crystal	space group	system	functional	remark	ΔE_sub [eV]
AuNi₃Zr₈	C222, No. 21	substitutional Cu impurity at the Ni site (site 1 of 3), 1/9 substitution	r²SCAN	-	0.6
WGeSi	P4mm	Ga substituting for Si (next to 1 Ge, 4 Si and 5 W), 1 in 16	r²SCAN+D3(BJ)-ATM	-	0.5
zinc-blende InAs	F-43m	W substituting for In, 1 in 16	BLYP	doubtful: it includes the strain energy of another functional's geometry	2.6
cubic indium oxide	-	substitutional Mn impurity at the In site (site 1 of 2), 1/16 substitution	PBEsol	-	0.5
Fe₂Ge₂Yb	I4/mmm, No. 139	substitutional Zn impurity at the Ge site, 1/10 substitution	r²SCAN+rVV10	-	1.1
As₃GaIn₅P₃	Pmm2, No. 25	substitutional Te impurity at the P site (site 3 of 3), 1/6 substitution	r²SCAN	doubtful	0.8
F₆Na₂Nb	P4₂/mnm, No. 136	substitutional Sn impurity at the Nb site, 1/4 substitution	r²SCAN+D3(BJ)-ATM	-	1.7
Sn3PtSSe7	P1	Te substituting for Se (site 7 of 7), 1 in 14	SG4	doubtful: it includes the strain energy of another functional's geometry	0.6